Simulation summary

Within HSEsol, MoHg2Se2 (space group R3m) is found to have a calculated smallest direct band-gap energy Eg,dir of 0.90 eV, a ρ_calc of 9.73 g/cm³ and an E_compound − E_competing phases of 35 meV/atom.

monoclinic LiMnO2 (space group C2/m) was studied in r²SCAN+U+rVV10, where its calculated smallest direct band-gap energy Eg,dir equals 2.00 eV.